Computed values

Q: What does r²SCAN give for orthorhombic BaAuIn$_{4}$ (space group Cmcm)?
A: The number of electrons in occupied 5p states per Ba atom is 5.9, the band center ε_5p − E$_{F}$ of occupied Ba states is -13.82 eV, the number of electrons in occupied 5d states per Au atom is 9.6, the band center ε_5d − E$_{F}$ of occupied Au states is -5.16 eV, the number of electrons in occupied 5s states per In atom is 1.3 and the band center ε_5s − E$_{F}$ of occupied In states is -5.19 eV.

Q: What does r²SCAN+rVV10 give for triclinic C$_{11}$H$_{6}$Fe$_{3}$N$_{2}$O$_{8}$S$_{2}$ (space group P$\bar{1}$)?
A: The number of electrons in occupied 3d states per Fe atom is 6.8, the centroid of the occupied Fe 3d PDOS (E$_{VBM}$ = 0) is -1.80 eV, the number of electrons in occupied 2p states per C atom is 2.3, the centroid of the occupied C 2p PDOS (E$_{VBM}$ = 0) is -5.75 eV, the number of electrons in occupied 2p states per O atom is 4.4 and the centroid of the occupied O 2p PDOS (E$_{VBM}$ = 0) is -6.28 eV.

Task: estimate the r²SCAN+rVV10 result for monoclinic C$_{12}$H$_{16}$CdN$_{2}$O$_{8}$ (space group C2/m).
Answer: number of electrons in occupied 2p states per C atom 2.6, centroid of the occupied C 2p PDOS (E$_{VBM}$ = 0) -4.61 eV, number of electrons in occupied 2p states per O atom 4.9 and centroid of the occupied O 2p PDOS (E$_{VBM}$ = 0) -3.03 eV

Task: estimate the r²SCAN+rVV10 result for triclinic C$_{6}$H$_{12}$CaO$_{12}$S$_{2}$ (space group P$\bar{1}$).
Answer: number of electrons in occupied 3p states per S atom 1.5 and centroid of the occupied S 3p PDOS (E$_{VBM}$ = 0) -7.17 eV

Task: estimate the r²SCAN result for hexagonal CaRhIn (space group P$\bar{6}$2m).
Answer: number of electrons in occupied 4d states per Rh atom 8.8, band center ε_4d − E$_{F}$ of occupied Rh states -1.83 eV, number of electrons in occupied 5s states per In atom 1.3, band center ε_5s − E$_{F}$ of occupied In states -5.76 eV, number of electrons in occupied 5p states per In atom 2.2 and band center ε_5p − E$_{F}$ of occupied In states -2.58 eV

Task: estimate the r²SCAN result for orthorhombic lutetium monosilicide (space group Cmcm).
Answer: number of electrons in occupied 5d states per Lu atom 2.3, band center ε_5d − E$_{F}$ of occupied Lu states -2.56 eV, number of electrons in occupied 4f states per Lu atom 14, band center ε_4f − E$_{F}$ of occupied Lu states -4.74 eV, number of electrons in occupied 3p states per Si atom 2.9 and band center ε_3p − E$_{F}$ of occupied Si states -3.36 eV

Task: estimate the r²SCAN+rVV10 result for monoclinic RbPbZnBr$_{5}$ (space group C2/c).
Answer: number of electrons in occupied 4p states per Rb atom 6.0, centroid of the occupied Rb 4p PDOS (E$_{VBM}$ = 0) -9.66 eV, number of electrons in occupied 6s states per Pb atom 2.0, centroid of the occupied Pb 6s PDOS (E$_{VBM}$ = 0) -6.47 eV, number of electrons in occupied 6p states per Pb atom 1.4 and number of electrons in occupied 3d states per Zn atom 10

Q: What does r²SCAN give for tetragonal Ti$_{4}$NiZn (space group P4/mmm)?
A: The number of electrons in occupied 3d states per Ti atom is 3.0, the band center ε_3d − E$_{F}$ of occupied Ti states is -1.53 eV, the number of electrons in occupied 3d states per Ni atom is 8.8, the band center ε_3d − E$_{F}$ of occupied Ni states is -2.52 eV, the number of electrons in occupied 3d states per Zn atom is 9.9 and the band center ε_3d − E$_{F}$ of occupied Zn states is -7.36 eV.

Task: estimate the r²SCAN+rVV10 result for Hf4Bi3S (space group Pmmn).
Answer: number of electrons in occupied 5d states per Hf atom 3.1, band center ε_5d − E$_{F}$ of occupied Hf states -1.99 eV, number of electrons in occupied 6s states per Bi atom 1.7, band center ε_6s − E$_{F}$ of occupied Bi states -10.74 eV, number of electrons in occupied 6p states per Bi atom 3.4 and band center ε_6p − E$_{F}$ of occupied Bi states -2.38 eV

Q: What does r²SCAN give for monoclinic Zn$_{5}$Ga$_{6}$Al (space group C2/m)?
A: The number of electrons in occupied 3d states per Zn atom is 9.9, the band center ε_3d − E$_{F}$ of occupied Zn states is -7.89 eV, the number of electrons in occupied 4s states per Ga atom is 1.4, the band center ε_4s − E$_{F}$ of occupied Ga states is -6.07 eV, the number of electrons in occupied 4p states per Ga atom is 2.5 and the band center ε_4p − E$_{F}$ of occupied Ga states is -4.04 eV.

Task: estimate the r²SCAN result for rhombohedral La$_{4}$Cd$_{3}$In (space group R$\bar{3}$m).
Answer: number of electrons in occupied 5d states per La atom 2.5, band center ε_5d − E$_{F}$ of occupied La states -1.44 eV, number of electrons in occupied 4f states per La atom 0.1, band center ε_4f − E$_{F}$ of occupied La states -0.86 eV, number of electrons in occupied 4d states per Cd atom 9.9 and band center ε_4d − E$_{F}$ of occupied Cd states -8.91 eV

Q: What does r²SCAN give for orthorhombic MgIrCu (space group Imma)?
A: The number of electrons in occupied 5d states per Ir atom is 8.4, the band center ε_5d − E$_{F}$ of occupied Ir states is -2.93 eV, the number of electrons in occupied 3d states per Cu atom is 9.7 and the band center ε_3d − E$_{F}$ of occupied Cu states is -3.13 eV.

Task: estimate the r²SCAN+rVV10 result for monoclinic Sb$_{2}$AsP (space group Cm).
Answer: number of electrons in occupied 4p states per As atom 3.5, centroid of the occupied As 4p PDOS (E$_{VBM}$ = 0) -3.28 eV, number of electrons in occupied 3p states per P atom 3.6 and centroid of the occupied P 3p PDOS (E$_{VBM}$ = 0) -3.35 eV

Q: What does r²SCAN give for Ca3Ag2Al7 (space group R-3m)?
A: The number of electrons in occupied 4d states per Ag atom is 9.8, the band center ε_4d − E$_{F}$ of occupied Ag states is -5.75 eV, the number of electrons in occupied 3p states per Al atom is 2.6 and the band center ε_3p − E$_{F}$ of occupied Al states is -2.97 eV.

Task: estimate the r²SCAN result for monoclinic ZnTiNb$_{2}$O$_{8}$ (space group P2).
Answer: number of electrons in occupied 3d states per Zn atom 9.9, centroid of the occupied Zn 3d PDOS (E$_{VBM}$ = 0) -4.01 eV, number of electrons in occupied 3d states per Ti atom 1.9, centroid of the occupied Ti 3d PDOS (E$_{VBM}$ = 0) -3.22 eV, number of electrons in occupied 4d states per Nb atom 2.5 and centroid of the occupied Nb 4d PDOS (E$_{VBM}$ = 0) -3.86 eV

Q: What does r²SCAN give for Sc2Co2In (space group Cmmm)?
A: The number of electrons in occupied 3d states per Sc atom is 1.9, the band center ε_3d − E$_{F}$ of occupied Sc states is -1.89 eV, the number of electrons in occupied 3d states per Co atom is 7.9, the band center ε_3d − E$_{F}$ of occupied Co states is -2.09 eV, the number of electrons in occupied 5s states per In atom is 1.3 and the band center ε_5s − E$_{F}$ of occupied In states is -5.74 eV.

Task: estimate the r²SCAN result for TaVMn2Ir2Al2 (space group P-4m2).
Answer: number of electrons in occupied 5d states per Ta atom 3.9, band center ε_5d − E$_{F}$ of occupied Ta states -3.66 eV, number of electrons in occupied 3d states per V atom 3.8, band center ε_3d − E$_{F}$ of occupied V states -2.68 eV, number of electrons in occupied 3d states per Mn atom 6.1 and band center ε_3d − E$_{F}$ of occupied Mn states -1.38 eV

Task: estimate the r²SCAN result for monoclinic La$_{6}$NiAu$_{2}$N (space group P2$_{1}$/c).
Answer: number of electrons in occupied 5d states per La atom 2.1, band center ε_5d − E$_{F}$ of occupied La states -1.72 eV, number of electrons in occupied 4f states per La atom 0.2, band center ε_4f − E$_{F}$ of occupied La states -1.81 eV, number of electrons in occupied 3d states per Ni atom 8.9 and band center ε_3d − E$_{F}$ of occupied Ni states -2.19 eV

Task: estimate the r²SCAN result for trigonal EuCrPoO$_{6}$ (space group P$\bar{3}$1c).
Answer: number of electrons in occupied 6p states per Po atom 1.3, band center ε_6p − E$_{F}$ of occupied Po states -5.81 eV, number of electrons in occupied 2p states per O atom 4.9 and band center ε_2p − E$_{F}$ of occupied O states -3.33 eV

Q: What does r²SCAN+U+rVV10 give for Ag6NiCl12 (space group R-3)?
A: The number of electrons in occupied 4d states per Ag atom is 9.6, the band center ε_4d − E$_{F}$ of occupied Ag states is -2.94 eV, the number of electrons in occupied 3d states per Ni atom is 8.3, the band center ε_3d − E$_{F}$ of occupied Ni states is -3.52 eV, the number of electrons in occupied 3p states per Cl atom is 5.5 and the band center ε_3p − E$_{F}$ of occupied Cl states is -2.74 eV.

Q: What does r²SCAN give for tetragonal Ba$_{2}$PdPt$_{4}$Ge$_{3}$ (space group P$\bar{4}$m2)?
A: The number of electrons in occupied 5p states per Ba atom is 6.0, the band center ε_5p − E$_{F}$ of occupied Ba states is -13.09 eV, the number of electrons in occupied 4d states per Pd atom is 9.4, the band center ε_4d − E$_{F}$ of occupied Pd states is -2.44 eV, the number of electrons in occupied 5d states per Pt atom is 9.1 and the band center ε_5d − E$_{F}$ of occupied Pt states is -3.34 eV.

Q: What does r²SCAN+rVV10 give for orthorhombic Rb$_{5}$As$_{2}$I$_{2}$ (space group Cmce)?
A: The number of electrons in occupied 5p states per I atom is 5.7 and the band center ε_5p − E$_{F}$ of occupied I states is -3.86 eV.

Q: What does r²SCAN+rVV10 give for monoclinic Al$_{3}$AsSe$_{3}$ (space group Cm)?
A: The number of electrons in occupied 3p states per Al atom is 1.7, the number of electrons in occupied 4s states per As atom is 1.4, the centroid of the occupied As 4s PDOS (E$_{VBM}$ = 0) is -11.32 eV, the number of electrons in occupied 4p states per As atom is 3.9, the centroid of the occupied As 4p PDOS (E$_{VBM}$ = 0) is -3.07 eV and the number of electrons in occupied 4p states per Se atom is 4.6.

Q: What does r²SCAN give for tetragonal MgFe$_{4}$B$_{4}$ (space group P4$_{2}$/n)?
A: The number of electrons in occupied 3d states per Fe atom is 6.8, the band center ε_3d − E$_{F}$ of occupied Fe states is -2.59 eV, the number of electrons in occupied 2p states per B atom is 2.8 and the band center ε_2p − E$_{F}$ of occupied B states is -4.34 eV.